First-principles data

According to r2SCAN with semicore states, an O atom (bonded to 2 In and 1 Zn at 1.97 to 2.13 Å) in amorphous In-Ga-Zn oxide (In:Ga:Zn = 2:1:2) (defect-free, quenched sample 3) (remark: such values missed their lab check; a learned potential made the glass) has a ¹⁷O quadrupole coupling constant (C_Q) of 4.00 MHz. At the LAK on r2SCAN geometries level, bulk InP (F-43m) in which 3.12% of the phosphorus sites are occupied by bismuth (impurity density 6.1×10²⁰ cm⁻³) (periodically arranged neutral impurities, cell dimensions from r2SCAN+rVV10 for the undoped crystal, no spin-orbit interaction) (remark: not checked against measurements) shows a doped-to-undoped conduction band velocity ratio at the filling level for one electron per dopant, corrected for supercell band folding of 1.01, a conduction-band unfolding weight at the nominal Fermi energy for one electron per impurity of 96 %, a Bi character of the CB (at E_F for 1 e⁻ per dopant) of 0.7 % and a site-projected conduction-band weight (replaced atom, before doping, at the level reached with one electron per dopant) of 1.3 %. At the RPBE on r2SCAN+rVV10 geometries level, an isolated Pd atom on free-standing Stone-Wales-defected graphene (remark: the same calculation in r2SCAN+rVV10 missed its lab check) shows an E_ads at the most favorable site, referenced to the isolated atom, positive for binding of 1.11 eV and an energy relative to an adatom on the pristine sheet at its deepest site of -0.46 eV. According to r2SCAN-D4//PBE0-D3(BJ), the gas-phase reaction [GaF]2 → 2 GaF has a ΔH_298K of dissociation of 95.1 kJ/mol. According to rev-vdW-DF2, a 4-atom Cu cluster on bare hexagonal La2O3(0001) (lowest form found, unreacted with the surface) (remark: the same calculation in r2SCAN+rVV10 missed its lab check) has an E_b/n relative to isolated adatoms (positive = attractive) of 1.18 eV, an energy to remove one atom from the cluster as an isolated adatom of 1.81 eV, an E_form per atom (vs. bulk metal) of 1.34 eV, a cohesive energy per atom of the adsorbed cluster, including its bonding to the surface, vs. free atoms (positive = bound) of 2.26 eV and a dissociation energy into adsorbed 2-atom and 2-atom clusters of 1.28 eV. At the HSE06 on r2SCAN+rVV10 geometries level, titanium-doped ZrO2, antipolar orthorhombic phase (Pbca), dopant concentration 6.25% of cation sites (in-plane lattice fixed to the polar phase's (111) plane at -2% biaxial strain, most stable orientation of this phase, one Zr30Ti2O64 special quasirandom structure) (remark: not checked against measurements) shows a total energy difference with respect to the Pca2_1 ferroelectric film of -14.3 meV per formula unit. At the HSE06 ΔSCF level, an O atom (bonded to 4 Y at 2.21 to 2.25 Å; 1.3 Å into the amorphous Y2O3 from the interface) in a stack of bilayer of a-Y2O3 on top of a-SiO2 (remark: atoms' shifts narrowly missed their lab check; one small model of the interface) shows a ΔE_B(O 1s) referenced to the average line position inside the a-Y2O3 layer of 0.41 eV. At the rev-vdW-DF2 level, CH-for-S substitution in a free-standing octahedral (1T) HfS2 monolayer shows a favoured charge state q for E_F in the middle of the gap of -1 e. According to r2SCAN+rVV10, the etch step (*O)3Si(CF3) + H2O(g) → (*O)3Si(OH) + CHF3(g) (H2O replacing CF3) on α-cristobalite SiO2 cut along the (101) plane and hydroxylated to 4.9 Q³ Si–OH groups per nm² (simulation cell of 1.63 nm²) has a vacuum-referenced highest occupied eigenvalue of the slab prior to the step of -8.40 eV, a pre-reaction lowest unoccupied energy level of the slab with respect to vacuum of -1.65 eV and a transition-state shift in the cell's outward dipole moment, referenced to the surface before the step of -0.04 e Å. At the PBEsol level, CaBe2Ge2 (P4/nmm) (at the r2SCAN equilibrium geometry) shows a ballistic-limit conductance per cross-sectional area, current crossing the (001) plane of 0.117 ×10¹⁵ S/m², a ballistic-limit conductance per cross-sectional area, current crossing the (100) plane of 0.473 ×10¹⁵ S/m², a ballistic-limit conductance per cross-sectional area, current crossing the (110) plane of 0.423 ×10¹⁵ S/m², a ballistic-limit conductance per cross-sectional area, current crossing the (101) plane of 0.440 ×10¹⁵ S/m² and a ballistic-limit conductance per cross-sectional area, current crossing the (111) plane of 0.409 ×10¹⁵ S/m². According to transition-state theory on optB88-vdW//r2SCAN+rVV10 (no better than guessing on published processes), the initial uptake of tricarbonyl(trimethylenemethane)ruthenium after the inhibitor trimethoxy(propyl)silane (100 Pa; a layer with a one-molecule gap in each cell wherever it stays) on bare C54-TiSi2(001) versus amorphous SiO2 with 4.1 OH per nm² (precursor at 10 Pa) (remark: r2SCAN+rVV10 missed its lab check on sticking probabilities; first steps on ideal surfaces, not a film's selectivity; one patch of a glass that a learned potential made; the limits are for a further step that takes 1 s or no time; the reference surface relaxed to a lower form; the slab has a lower form; this approach missed its lab check on selectivity; uptake on TiSi2(001) is rough) has a lower limit of log10 of the uptake rate on TiSi2(001) over that on SiO2 at 250 °C of 9.5, a lower limit of log10 of the uptake rate on TiSi2(001) over that on SiO2 at 350 °C of 8.8, an upper limit of log10 of the uptake rate on TiSi2(001) over that on SiO2 at 250 °C of 13.6 and an upper limit of log10 of the uptake rate on TiSi2(001) over that on SiO2 at 350 °C of 12.3. According to r2SCAN, a Ga atom (bonded to 5 O; to 6 O without the defect; 2.14 Å from the defect) at an O vacancy (charge +2; the missing O was bonded to 3 Ga; nearest metals Ga at 2.1 Å, Ga at 2.1 Å, Ga at 2.3 Å, Ga at 2.7 Å and Ga at 3.1 Å) in amorphous Ga2O3 (remark: such values missed their lab check; a learned potential made the glass) has a C_Q(⁷¹Ga) of -16.8 MHz and an EFG asymmetry parameter η of 0.74. According to harmonic transition-state theory on r2SCAN+rVV10//rev-vdW-DF2, N(CH3)2* + O* -> CH3NCH2* + OH* on Cu (111) (remark: the same calculation in rev-vdW-DF2 missed its lab check on barriers) has a 200 °C forward rate constant per site at unit coverages, log10(k/s⁻¹) of 4.5, a 300 °C forward rate constant per site at unit coverages, log10(k/s⁻¹) of 6.1, a 400 °C forward rate constant per site at unit coverages, log10(k/s⁻¹) of 7.2 and a log10 of the reverse reaction rate per site in s⁻¹ at unit coverages and 300 °C of 1.9. According to r2SCAN+rVV10//rev-vdW-DF2, CO2* on Si-terminated PtSi(011) (setting with b < a < c) (remark: the same calculation in rev-vdW-DF2 missed its lab check on binding energies) has a G_ads (harmonic), 10 Pa, 200 °C of 0.44 eV, a G_ads (harmonic), 10 Pa, 300 °C of 0.67 eV and a G_ads (harmonic), 10 Pa, 400 °C of 0.91 eV. According to PBEsol, Ruddlesden-Popper Sr4Ti3O10 ((001) film at -0.5% biaxial strain, space group Cmce, the ideal Ruddlesden-Popper cell's axes a ≤ b, single domain at 0 K and fixed strain) (remark: the same calculation in r2SCAN+rVV10 missed its lab check) has a ΔD/(ε_0 ΔE) normal to the film between E = ±1 MV/cm of 42.3, an induced OOP polarization at a bias field of 1 MV/cm of 3.66 μC cm⁻² and a dielectric energy storage density under a field of 1 MV/cm perpendicular to the film of 1.83 J/cm³. At the rev-vdW-DF2//PBE0-D3(BJ) level, the gas-phase reaction AlH2(iPr-amd) → AlH2(CH3) + CH3CH(CH3)NC(CH3)NCHCH3 (iPr-amd: N,N'-diisopropylacetamidinate) (remark: the same calculation in ωB97M-V missed its lab check on main-group barriers; the saddle lies below the separated products; a bond opens before this saddle, over an unknown barrier) shows a transition-state enthalpy relative to reactants at 298 K, one step of 203.1 kJ/mol. At the r2SCAN+rVV10 level, a shorted capacitor of polar (Pca21) Hf0.5Zr0.5O2 (001) between Mo(110) electrodes (8 cation planes thick, ordered alloy, bcc Mo strained to fit the film, abrupt single-domain model, polarization counted from cubic fluorite, with 1 O added for each outermost cation at its top interface, polarized away from the top interface, planes counted from the interface that the polarization points away from) (remark: not checked against measurements) shows an electronic density of states D(E_F) in cation layer 7 of 0.0080 per eV per cation and an electronic density of states D(E_F) in cation layer 8 of 0.17 per eV per cation. At the r2SCAN on HSE06 geometries level, a gallium–nitrogen defect pair (GaZn–NO) in InGaZnO4 (P2/m) (Ga and Zn ordered in rows, charge +1, spin 1/2, on the O site with 2 Ga and 2 Zn at a mean 2.03 Å, about Cs symmetry, nucleus: Ga with 4 O at 1.87 to 2.17 Å and 1 N at 1.96 Å, 1.96 Å from the atom with the most spin, mean of 2 alike) shows a C_Q(⁶⁹Ga) of 13.3 MHz and a Voronoi spin population of the atom of -0.009 electrons. At the optB88-vdW//r2SCAN+rVV10 level, the reaction [C2F3O2]* + Ru(tmm)(CO)3 → [C2F3O2]Ru(tmm)(CO)2* + CO (Ru(tmm)(CO)3 = tricarbonyl(trimethylenemethane)ruthenium) at a full inhibitor layer of CF3COOH (bound by CF3COOH + NH2* → C2O2F3* + NH3; 3.4 per nm²), less one molecule per cell, on a-Si3N4 with 4.3 NH2/nm² and 4.3 NH/nm² (A = 1.16 nm² per cell) (remark: not checked against measurements; its edge-sharing tetrahedra may be unusually reactive; one patch of a glass that a learned potential made; the slab has a lower form) shows a final-state energy with products adsorbed, relative to reactants at infinite separation of 0.74 eV. At the r2SCAN+rVV10 level, Ti(OMe)4 adsorbed on bare Mo(110) (molecularly adsorbed at 0.89 per nm²) shows a min. d(Ti–Mo), adsorbate Ti to surface Mo of 2.64 angstrom, a min. d(O–Mo), adsorbate O to surface Mo of 2.14 angstrom, a largest Δd(Ti-O) on adsorption of 0.193 angstrom and a largest Δd(C-O) on adsorption of 0.016 angstrom. According to r2SCAN+rVV10, a 5-layer stack of WSe2 in AbA BaB AcA CaC AcA stacking (sites labeled bottom to top, uppercase for anions and lowercase for cations) (remark: not checked against measurements) has a change in average atomic-site electrostatic potential from layer 1 to layer 2 (numbered from the bottom up) of 6.7 mV, a 2D electron density gained by layer 2 from layer 1 beneath it of -0.11 ×10¹² cm⁻², a change in average atomic-site electrostatic potential from layer 2 to layer 3 (numbered from the bottom up) of -47.1 mV, a 2D electron density gained by layer 3 from layer 2 beneath it of 1.44 ×10¹² cm⁻², a change in average atomic-site electrostatic potential from layer 3 to layer 4 (numbered from the bottom up) of -1.0 mV and a 2D electron density gained by layer 4 from layer 3 beneath it of -0.02 ×10¹² cm⁻². According to HSE06, a tin–vacancy defect pair (SnHf–VO) in monoclinic HfO2 (P2_1/c) (oxygen site having 3 hafnium neighbours, mean distance 2.08 Å, excess of spin-up over spin-down worth 0 μB at charge +2 and 1 μB at charge +1, charge +2 relaxed to a metastable form) (remark: one charge is never the lowest (negative U); the host also self-traps holes; such barriers missed their lab check, and real ones can be far lower) has a classical h⁺ capture barrier (CCD curve crossing, q_initial = +1) of 0.62 eV and a hole capture barrier from Marcus theory (initial charge state +1) of 0.51 eV. According to LAK, substitutional F at the O site in an amorphous Ta2O5 stack between TiN(001) electrodes (2.0 Å from the terminating plane of the electrode at interface 1, local bonding 2 Ta + 1 Ti, density per area 8.6×10¹³ cm⁻²) (remark: one site in one model; includes another atom's leaving its site) has a ΔN_Bader of the electrode due to the defect (positive for electrons gained) of 0.43 and an atoms-in-molecules (AIM) net charge on the fluorine atom of -0.81 e. According to rev-vdW-DF2//r2SCAN+rVV10, the reaction NH3(g) → NH2* + H* (dissociative adsorption) at neighbouring atoms of two dimers in one row (bare Ge and bare Ge) on adsorbate-free Si(001)-(2×1) (A = 2.36 nm² per surface cell) (remark: not checked against measurements; the adsorbed state is at another site) has an E_ads before reaction (negative = bound) of -1.49 eV.